DFT results

r2SCAN + SOC predicts that BaInGaF6 [P3m1] has a spin-splitting energy ΔE (VB) of 2 meV and a spin-splitting energy ΔE (CB) of 0.00 meV.
r2SCAN+U predicts that orthorhombic Cd(VO)2(PO4)2 [Fdd2, #43] has a Pugh's ductility index (B/G) of 1.81, a speed of sound (longitudinal) of 7.19 km/s, a transverse sound velocity of 4.05 km/s, an average sound velocity of 4.51 km/s, a characteristic Debye temperature Θ of 605 K and a minimum lattice contribution to the thermal conductivity of 1.7 W/(m K).